First-principles data

AlCr$_{4}$Se$_{8}$ (space group F-43m, cubic), at T = 300 K by r2SCAN => frequency at 50% cumulative lattice thermal conductivity for 100 nm grains 52 cm⁻¹, frequency at 90% cumulative lattice thermal conductivity for 100 nm grains 118 cm⁻¹
La$_{2}$O$_{2}$S (space group P6$_{3}$/mmc, hexagonal), at T = 300 K by r2SCAN => frequency at 50% cumulative lattice thermal conductivity for 100 nm grains 83 cm⁻¹, frequency at 90% cumulative lattice thermal conductivity for 100 nm grains 164 cm⁻¹
KLaP$_{2}$S$_{6}$ (space group P2$_{1}$/c, monoclinic), at T = 300 K by r2SCAN => frequency at 50% cumulative lattice thermal conductivity for 100 nm grains 37 cm⁻¹, frequency at 90% cumulative lattice thermal conductivity for 100 nm grains 74 cm⁻¹
AgAlSiTe$_{4}$ (space group I-4, tetragonal), at T = 300 K by r2SCAN+rVV10 => frequency at 50% cumulative lattice thermal conductivity for 100 nm grains 34 cm⁻¹, frequency at 90% cumulative lattice thermal conductivity for 100 nm grains 84 cm⁻¹
AgMnCr$_{4}$Se$_{8}$ (space group F-43m, cubic), at T = 300 K by r2SCAN => frequency at 50% cumulative lattice thermal conductivity for 100 nm grains 47 cm⁻¹, frequency at 90% cumulative lattice thermal conductivity for 100 nm grains 122 cm⁻¹
BaCuTiS$_{3}$ (space group Cmcm, orthorhombic), at T = 300 K by r2SCAN => frequency at 50% cumulative lattice thermal conductivity for 100 nm grains 70 cm⁻¹, frequency at 90% cumulative lattice thermal conductivity for 100 nm grains 157 cm⁻¹
La$_{2}$Se$_{3}$ (space group Pnma, orthorhombic), at T = 600 K by r2SCAN+rVV10 => frequency at 50% cumulative lattice thermal conductivity for 100 nm grains 56 cm⁻¹, frequency at 90% cumulative lattice thermal conductivity for 100 nm grains 124 cm⁻¹
GaSnO(BO$_{3}$) (space group Pnma, orthorhombic), at T = 300 K by r2SCAN => frequency at 50% cumulative lattice thermal conductivity for 100 nm grains 66 cm⁻¹, frequency at 90% cumulative lattice thermal conductivity for 100 nm grains 246 cm⁻¹
NiTi$_{2}$O$_{5}$ (space group C2/c, monoclinic), at T = 300 K by r2SCAN+U => frequency at 50% cumulative lattice thermal conductivity for 100 nm grains 107 cm⁻¹, frequency at 90% cumulative lattice thermal conductivity for 100 nm grains 269 cm⁻¹
AsP (space group R-3m), at 300 K by r2SCAN+rVV10 => frequency at 50% cumulative lattice thermal conductivity for 100 nm grains 104 cm⁻¹, frequency at 90% cumulative lattice thermal conductivity for 100 nm grains 157 cm⁻¹
RhF$_{4}$ (space group Fdd2, orthorhombic), at T = 600 K by r2SCAN => frequency at 50% cumulative lattice thermal conductivity for 100 nm grains 53 cm⁻¹, frequency at 90% cumulative lattice thermal conductivity for 100 nm grains 123 cm⁻¹
Er$_{2}$O$_{2}$(CN$_{2}$) (space group P-3m1, trigonal), at T = 600 K by r2SCAN => frequency at 50% cumulative lattice thermal conductivity for 100 nm grains 88 cm⁻¹, frequency at 90% cumulative lattice thermal conductivity for 100 nm grains 193 cm⁻¹